TiSn3Se8 [Cmmm, orthorhombic], at 1 GPa by DFT (PBEsol) => calculated density 5.888 g/cm³, mean distance to the closest neighbouring atom 2.661 angstrom
ZnCdCl4, sheet by HSE06 hybrid DFT => theoretical min. direct gap 5.685 eV
PdBrCl [Cc, monoclinic], +1% uniaxial strain along [100] by rev-vdW-DF2 => lattice constant a 12.48 angstrom, unit cell dimension b 3.847 angstrom, lattice parameter c 6.456 angstrom, calculated density 4.858 g/cm³, mean distance to the closest neighbouring atom 2.374 angstrom, distance from palladium to the closest atom in its first coordination shell 2.340 angstrom
Pt2Ti2GeSi3 [Pm] by DFT (PBEsol) => mean density of states in a window of roughly ±0.2 eV centred on EF 0.614 states/eV per atom
FeCo2Ni [P4/mmm, tetragonal] by SevenNet-l3i5 (machine-learned potential) => G_VRH 121.0 GPa, Young's modulus (Voigt–Reuss–Hill average) 333.8 GPa, single-crystal elastic constant C11 667.9 GPa, single-crystal elastic constant C12 278.1 GPa, single-crystal elastic constant C13 405.6 GPa, single-crystal elastic constant C33 665.5 GPa
Hf2SSe2Te [P3m1, trigonal] by LDA (VWN) => mean density of states in a window of roughly ±0.2 eV centred on EF 0.206 states/eV per atom
YZr2Ni3Al3 [Imm2, orthorhombic], +1.2% biaxial strain in the (001) plane by DFT (PBE) => longest Ni–neighbour distance in the first coordination sphere 2.806 angstrom, strain along the (001) plane normal -1.058 %
LaIr3Si2 [P6/mmm] by optB88-vdW => mean atomic volume 17.2 Å³ per atom